Computed values

With PBEsol, we obtain for BeHg3S3Te (Pmm2) a calculated energy band gap of 0.00 eV.
With PBE, we obtain for a two-dimensional structure of Nb1 S1 Se1 (-0.75% biaxial strain in its plane) a min. optical phonon freq. at Γ (imag. as negative) of 155.8 cm⁻¹.
With r2SCAN+rVV10, we obtain for Mo3 Re1 S4 Se4 (P3m1) a DOS within ~0.4 eV of E<sub>F</sub> of 0.259 states/eV per atom.
With rev-vdW-DF2, we obtain for ordered In<sub>0.5</sub>Ga<sub>0.5</sub>ClBr (C2/m) a mean In-site bond distance (CN = 10) of 3.465 Å.
Calculations on As4 La1 Sr2 Ta1 (C2/m) with r2SCAN yield a DOS within ~0.2 eV of E<sub>F</sub> of 0.151 states/eV per atom.
Calculations on B1 MgO (+2% biaxial strain in the (001) plane) with PBE yield a min. optical phonon freq. at Γ (imag. as negative) of 305.0 cm⁻¹, a one-third of the trace of the high-frequency dielectric tensor of 3.275, a directionally averaged long-wavelength refractive index of 1.810 and a birefringence Δn (n<sub>e</sub> − n<sub>o</sub>) of -0.022. In the lab, unstrained MgO (Fm-3m) shows an electronic permittivity of 2.95 (square of refractive index) and a refractive index of 1.74 (at 589 nm).
With PBEsol, we obtain for ordered Mg<sub>0.25</sub>Zn<sub>0.75</sub>O (P3m1) (+1.2% biaxial strain in the (0001) plane) an electron band mass of 0.19 m0.
With PBEsol, we obtain for zinc-blende SiGe (F-43m) a volume per atom of 21.3 Å3/atom.
Calculations on Ge2Si3 (C2/m) with GFN1-xTB (tight binding) yield a volume per atom of 22.9 Å3/atom.
Calculations on Cd3 Pr1 (R-3m) (+1% biaxial strain in the (0001) plane) with PBE yield a volume per atom of 25.3 Å3/atom.
Calculations on ordered K<sub>0.5</sub>Li<sub>0.5</sub>Se (P6<sub>3</sub>/mmc) with GW (G0W0 from PBE) yield a calculated energy band gap of 1.47 eV.
With PBEsol, we obtain for a two-dimensional structure of Al1 Se4 V1 an enthalpy of formation of -0.59 eV/atom.
Calculations on Ni2PdIn3 (Cmmm) with LDA yield an enthalpy of formation of -0.32 eV/atom.
Calculations on Cs3K2Cl5 (P4/mmm) with PET-MAD-S 1.6 (machine-learned potential) (remark: without LO-TO splitting) yield a highest-frequency Γ mode without LO–TO splitting of 180 cm⁻¹.
Calculations on In2Ge2O5 (P-3m1) with vdW-DF-cx (remark: doubtful: it includes the strain energy of another functional's geometry) yield an enthalpy of formation of -1.23 eV/atom.
With r2SCAN, we obtain for inverse Heusler Mn<sub>2</sub>CoAl (remark: doubtful; without LO-TO splitting) a highest-frequency Γ mode without LO–TO splitting of 335 cm⁻¹.